Task: estimate the r²SCAN+rVV10 result for amorphous In40Sn29Ge19Zn12 oxide (remark: a learned potential made the glass).
Answer: density 6.207 g/cm^3, Young's modulus E 101 GPa, ⟨CN_cation⟩ 5.36, average bond length 2.055 Å and energy of formation from the elements -1.75 eV atom⁻¹

Q: What does r²SCAN+rVV10 give for amorphous ZnO-Al₂O₃ (molar ratio 75:25) (remark: a learned potential made the glass)?
A: The density is 4.447 g/cm^3, the Young's modulus E is 109 GPa, the ⟨CN_cation⟩ is 4.26, the average bond length is 1.905 Å and the energy of formation from the elements is -2.31 eV atom⁻¹.

Q: What does r²SCAN+rVV10 give for amorphous Al₂O₃-SrO-SiO₂ (molar ratio 41.8:44:14.2) (remark: a learned potential made the glass)?
A: The density is 3.405 g/cm^3, the Young's modulus E is 85.8 GPa, the ⟨CN_cation⟩ is 4.93, the average bond length is 2.120 Å and the energy of formation from the elements is -3.25 eV atom⁻¹.

Q: What does r²SCAN+rVV10 give for amorphous SnO₂-SiO₂-Ga₂O₃-ZnO (molar ratio 64.6:19:5.8:10.6) (remark: a learned potential made the glass)?
A: The density is 5.675 g/cm^3, the Young's modulus E is 111 GPa, the ⟨CN_cation⟩ is 5.24, the average bond length is 1.982 Å and the energy of formation from the elements is -1.96 eV atom⁻¹.

Q: What does r²SCAN+rVV10 give for amorphous In₂O₃-Al₂O₃-ZnO (molar ratio 47.4:25:27.6) (remark: a learned potential made the glass)?
A: The density is 5.631 g/cm^3, the Young's modulus E is 102 GPa, the ⟨CN_cation⟩ is 4.96, the average bond length is 2.039 Å and the energy of formation from the elements is -2.16 eV atom⁻¹.

Q: What does r²SCAN+rVV10 give for amorphous Se₇₄S₂₀As₆ (remark: a learned potential made the glass)?
A: The density is 3.810 g/cm^3, the Young's modulus E is 10.9 GPa, the average coordination number is 2.06, the average bond length is 2.313 Å and the energy of formation from the elements is 0.0817 eV atom⁻¹.

Q: What does a learned potential give for amorphous SiO₂-Ta₂O₅ (molar ratio 94.2:5.8)?
A: The density is 2.734 g/cm^3, the atomic density (N) is 64.70 atoms/nm³ and the ⟨CN_cation⟩ is 4.114.

Q: What does r²SCAN+rVV10 give for amorphous Zr₀.₈₁Al₀.₁₃Sc₀.₀₆O₁.₃₉N₀.₃₅ (remark: a learned potential made the glass)?
A: The density is 5.245 g/cm^3, the Young's modulus E is 147 GPa, the ⟨CN_cation⟩ is 6.03, the average bond length is 2.114 Å and the energy of formation from the elements is -3.18 eV atom⁻¹.

Q: What does r²SCAN+rVV10 give for amorphous Si73Ba27 oxynitride with 32% N (remark: a learned potential made the glass)?
A: The density is 3.599 g/cm^3, the Young's modulus E is 82.7 GPa, the ⟨CN_cation⟩ is 4.92, the average bond length is 2.160 Å and the energy of formation from the elements is -2.45 eV atom⁻¹.

Q: What does r²SCAN+rVV10 give for amorphous Y₂O₃-doped La₂O₃ (21 mol% Y₂O₃) (remark: a learned potential made the glass)?
A: The density is 6.027 g/cm^3, the Young's modulus E is 80.9 GPa, the ⟨CN_cation⟩ is 6.24, the average bond length is 2.420 Å and the energy of formation from the elements is -3.67 eV atom⁻¹.

Task: estimate the r²SCAN+rVV10 result for amorphous Si62Mg17Y11Al10 oxynitride with 56% N (remark: a learned potential made the glass).
Answer: density 3.208 g/cm^3, Young's modulus E 156 GPa, ⟨CN_cation⟩ 4.37, average bond length 1.889 Å and energy of formation from the elements -2.02 eV atom⁻¹

Task: estimate the r²SCAN+rVV10 result for amorphous HfO₂-SiO₂-Nb₂O₅-Ta₂O₅ (molar ratio 54.7:33.5:8.9:2.8) (remark: a learned potential made the glass).
Answer: density 6.155 g/cm^3, Young's modulus E 105 GPa, ⟨CN_cation⟩ 5.38, average bond length 1.965 Å and energy of formation from the elements -3.27 eV atom⁻¹